compound, symmetry, case, method, remark, electron affinity (EA) [eV], measured
Sb2Se3, Pnma, "sheet, 4 layers", DFT (LDA), -, 4.48, Sb2Se3 (Pnma): electron affinity = 4.15 eV
WMoS2Se2, Pm, "sheet, 1 layer", PBE+D3(BJ), doubtful, 3.49, -